Calculated properties

formula	system	method	remark	thermochemical threshold at 0 K [eV]
gas-phase dissociative ionization e⁻ + n-C3F7 → C2F5⁺ + CF2 + 2 e⁻	parent molecule: heptafluoropropyl radical	PBE0-D3(BJ)//ωB97X-D3(BJ)	not checked against measurements	11.72
gas-phase ion-pair formation e⁻ + GaMe(NH2)2 → GaMe(NH2)⁺ + NH2⁻ + e⁻	-	ωB97M-V//ωB97X-D3(BJ)	not checked against measurements	9.44
the gas-phase dissociative electron attachment e⁻ + Hf(NMe2)2(OH) → Hf(NMe2)2 + OH⁻	-	B2GP-PLYP-D3(BJ)//ωB97X-D3(BJ)	not checked against measurements	3.70
the gas-phase dissociative electron attachment e⁻ + SnCl2(OiPr) → SnCl(OiPr) + Cl⁻	-	r²SCAN-D4//ωB97X-D3(BJ)	not checked against measurements	-1.55
reaction AlF(NH2)(g) + e⁻ → AlF(g) + NH2⁻(g)	-	r²SCAN-D4//ωB97X-D3(BJ)	not checked against measurements	1.99
gas-phase dissociative electron attachment e⁻ + Bi(OMe)3 → Bi(OMe)2⁻ + OCH3	-	B2GP-PLYP-D3(BJ)//ωB97X-D3(BJ)	not checked against measurements	1.34
gas-phase ion-pair formation e⁻ + Si(iBu)Cl2 → SiCl2⁻ + iBu⁺ (rearranged) + e⁻	-	PBE0-D3(BJ)//ωB97X-D3(BJ)	not checked against measurements	7.21
gas-phase dissociative electron attachment e⁻ + TeH(OSiMe3) → Te(OSiMe3) + H⁻	-	PBE0-D3(BJ)//ωB97X-D3(BJ)	not checked against measurements	1.94
gas-phase dissociative ionization e⁻ + SiMeCl → SiMe + Cl⁺ + 2 e⁻	-	CCSD(T)//ωB97X-D3(BJ)	not checked against measurements	17.40
gas-phase dissociative electron attachment e⁻ + PhOMe → OPh⁻ + CH3	parent molecule: anisole	B2GP-PLYP-D3(BJ)//ωB97X-D3(BJ)	not checked against measurements	0.42
dissociative electron ionisation of isolated Mn(CO)5 (products: Mn(CO)4, CO⁺, 2 e⁻)	-	PBE0-D3(BJ)//ωB97X-D3(BJ)	not checked against measurements; the double hybrid and the other functionals disagree; a ground state's spin is unsure	15.82
gas-phase dissociative electron attachment e⁻ + SnMe(SiH3) → Sn(SiH3) + CH3⁻	-	B2GP-PLYP-D3(BJ)//ωB97X-D3(BJ)	not checked against measurements	2.29
gas-phase electron-impact dissociative ionization CrOCl2 + e⁻ → O⁺ + CrCl2 + 2e⁻	-	B2GP-PLYP-D3(BJ)//ωB97X-D3(BJ)	not checked against measurements; spin-contaminated	18.44
gas-phase dissociative ionization e⁻ + Ta(NtBu)(NEt2) → Ta(NtBu)⁺ + NEt2 + 2 e⁻	-	PBE0-D3(BJ)//ωB97X-D3(BJ)	not checked against measurements; a ground state's spin is unsure	10.44
the gas-phase dissociative electron attachment e⁻ + CBrI → CBr + I⁻	-	ωB97M-V//ωB97X-D3(BJ)	not checked against measurements	-1.01
gas-phase dissociative electron attachment e⁻ + HfCl3(OMe) → HfCl3⁻ + OCH3	-	B2GP-PLYP-D3(BJ)//ωB97X-D3(BJ)	not checked against measurements	4.15
the gas-phase dissociative electron attachment e⁻ + ZnMe(NC4H8) → ZnMe⁻ + NC4H8	ligand: pyrrolidino	ωB97M-V//ωB97X-D3(BJ)	not checked against measurements	2.11
the gas-phase dissociative electron attachment e⁻ + Hf(vinyl)(OMe)3 → Hf(OMe)3⁻ + C2H3	-	r²SCAN-D4//ωB97X-D3(BJ)	not checked against measurements	3.25
gas-phase ion-pair formation e⁻ + i-C3F7I → CF3CICF3⁺ + F⁻ + e⁻	parent molecule: heptafluoro-2-iodopropane	ωB97M-V//ωB97X-D3(BJ)	not checked against measurements	10.40
gas-phase dissociative electron attachment e⁻ + HfCp2H → HfCpH⁻ + Cp	-	PBE0-D3(BJ)//ωB97X-D3(BJ)	not checked against measurements	4.50
the gas-phase dissociative electron attachment e⁻ + AlFCl2 → AlCl2⁻ + F	-	PBE0-D3(BJ)//ωB97X-D3(BJ)	not checked against measurements	4.09
gas-phase ion-pair formation e⁻ + BCl(OtBu) → B(OtBu)⁺ (as loosely held pieces) + Cl⁻ + e⁻	-	B2GP-PLYP-D3(BJ)//ωB97X-D3(BJ)	not checked against measurements	7.65
gas-phase ion-pair formation e⁻ + tBuCHO → CH3C(CH2)(CH3)CHO⁺ (rearranged) + H⁻ + e⁻	parent molecule: 2,2-dimethylpropanal	ωB97M-V//ωB97X-D3(BJ)	not checked against measurements	10.19
the gas-phase dissociative ionization e⁻ + TeOBr2 → TeOBr⁺ + Br + 2 e⁻	-	r²SCAN-D4//ωB97X-D3(BJ)	not checked against measurements	11.16
Cl⁻ production by DEA to gas-phase LaCl2Br with LaClBr as the neutral fragment	-	ωB97M-V//ωB97X-D3(BJ)	not checked against measurements	1.83
gas-phase dissociative electron attachment e⁻ + Ta(NEt)Cl3 → Ta(NEt)Cl2⁻ + Cl	-	ωB97M-V//ωB97X-D3(BJ)	not checked against measurements	3.40
gas-phase ion-pair formation e⁻ + GeMeCl3 → GeMeCl2⁺ + Cl⁻ + e⁻	-	ωB97M-V//ωB97X-D3(BJ)	not checked against measurements	8.08
gas-phase ion-pair formation e⁻ + InMe(NHMe) → In(NHMe)⁺ + CH3⁻ + e⁻	-	r²SCAN-D4//ωB97X-D3(BJ)	not checked against measurements	8.08
the gas-phase dissociative electron attachment e⁻ + AlH(CF3) → Al(CF3) + H⁻	-	PBE0-D3(BJ)//ωB97X-D3(BJ)	not checked against measurements	1.34
gas-phase DEA channel Co(SiH3)(CO)4 + e⁻ → Co(CO)4⁻ + SiH3	-	B2GP-PLYP-D3(BJ)//ωB97X-D3(BJ)	not checked against measurements; the double hybrid and the other functionals disagree	-1.90
Cl atom elimination from SiCl2I upon gas-phase electron capture to leave the SiClI⁻ anion	-	r²SCAN-D4//ωB97X-D3(BJ)	not checked against measurements	1.52
the gas-phase dissociative electron attachment e⁻ + IrCp(CNMe) → Ir(CNMe)⁻ + Cp	CNMe: methyl isocyanide	r²SCAN-D4//ωB97X-D3(BJ)	not checked against measurements; a ground state's spin is unsure	2.19